At the r2SCAN level, an O atom (bonded to 1 In, 1 Ga and 1 Zn; 3.52 Å from the defect) at an O vacancy holding two H (charge 0; as two H on metals; the missing O was bonded to 2 In, 1 Ga and 1 Zn; nearest metals Zn at 2.0 Å, Ga at 2.4 Å, In at 2.5 Å, In at 2.5 Å and Ga at 3.3 Å) in low-density a-InGaZnO4 model with ρ = 4.75 g·cm⁻³ (remark: such values missed their lab check; a learned potential made the glass) shows an electric quadrupole coupling constant C_Q of the O-17 nucleus of 4.51 MHz and a quadrupole asymmetry parameter η of 0.58.